DFT results

* MgCd3Ag4 (space group Im-3m): DFT (LDA) (remark: doubtful: it includes the strain energy of another functional's geometry) mixing enthalpy with respect to Pm-3m MgAg and Pm-3m CdAg -7.335 meV/atom
* Mg3CdAg4 (space group Im-3m): DFT (LDA) (remark: doubtful: it includes the strain energy of another functional's geometry) mixing enthalpy with respect to Pm-3m MgAg and Pm-3m CdAg -7.434 meV/atom